When CsZn4As3 (P4/mmm) is calculated with MS1, the formation energy from the elements is -0.29 eV per atom.
When Sr<sub>2</sub>CdGeN (P2<sub>1</sub>/m) is calculated with GGA-PBEsol, the bulk modulus B<sub>0</sub> is 48 GPa.
When InSbS<sub>3</sub> (P3m1) (keeping the InSbSe<sub>3</sub> lattice) is calculated with r2SCAN+SOC, the average electron effective mass is 0.33 m0.
When V<sub>4</sub>CrFe<sub>3</sub> (P4/mmm) is calculated with GGA-PBEsol, the unit-cell edge length a is 2.851 angstrom, the lattice constant c is 11.31 angstrom, the mass per unit volume is 7.646 g/cm3 and the average nearest-neighbour interatomic distance is 2.450 angstrom.
When ordered Zr<sub>0.5</sub>Ti<sub>0.5</sub>PdCuAl (P-4m2) is calculated with SevenNet-l3i5 (machine-learned potential), the formation energy from the elements is -0.57 eV per atom.
We ran HSE on Pb<sub>3</sub>Sn<sub>2</sub>S<sub>2</sub>Te<sub>3</sub> (R3m) and found that its calculated direct gap E<sub>g</sub>,dir is 0.727 eV.
We ran PET-OMAD-S (machine-learned potential) on YTiVIr<sub>2</sub> (I-4m2) and found that its G<sub>H</sub> is 47.97 GPa, its Young's modulus (Voigt–Reuss–Hill average) is 130.9 GPa, its elastic modulus C<sub>11</sub> is 221.3 GPa, its elastic modulus C<sub>12</sub> is 142.5 GPa, its elastic modulus C<sub>13</sub> is 120.2 GPa and its elastic modulus C<sub>33</sub> is 236.2 GPa.
We ran r²SCAN on ordered Ba<sub>0.8</sub>Ca<sub>0.2</sub>O (I4/m) and found that its formation energy from the elements is -2.79 eV per atom.
When In3Al2P3As2 (R3m) is calculated with GGA-PBEsol, the average electron effective mass is 0.07 m0.
We ran GGA-PBEsol on platinum silicide (P6<sub>3</sub>/mmc) and found that its elastic modulus C<sub>13</sub> is 125.8 GPa, its elastic modulus C<sub>33</sub> is 454.3 GPa, its elastic modulus C<sub>44</sub> is 75.41 GPa, its VRH Poisson's ratio is 0.368, its longitudinal sound velocity v<sub>l</sub> (polycrystalline) is 4.846 km/s and its v<sub>t</sub> (polycrystal) is 2.212 km/s.
We ran GGA-PBEsol on FeMnO<sub>3</sub> (P2<sub>1</sub>/m) (at p = 12 GPa) and found that its density of states within about 0.2 eV of the Fermi energy is 0.434 states/eV per atom and its maximum local spin moment is 3.611 Bohr magnetons.
When TaNbNiAl (F-43m) (keeping the TaMoNiAl lattice) is calculated with WC, the density of states within about 0.2 eV of the Fermi energy is 1.377 states/eV per atom, the Fermi velocity averaged over the Fermi surface is 2.249 10⁵ m/s and the maximum local spin moment is 0.000 Bohr magnetons.
We ran vdW-DF-cx on Ru3Ge4 (R-3m) (remark: doubtful: it includes the strain energy of another functional's geometry) and found that its formation energy from the elements is 0.05 eV per atom.
We ran GGA-PBEsol on RuMo3 (P21/m) (at 6 GPa) and found that its density of states within about 0.2 eV of the Fermi energy is 0.919 states/eV per atom.
We ran GGA-PBEsol on WMo<sub>3</sub>TiC<sub>5</sub> (Amm2) and found that its V/N is 10.3 Å3/atom.
We ran GGA-PBEsol on Al5GaN5As (P1) (-2.4% biaxial strain in the (001) plane) and found that its average electron effective mass is 0.25 m0.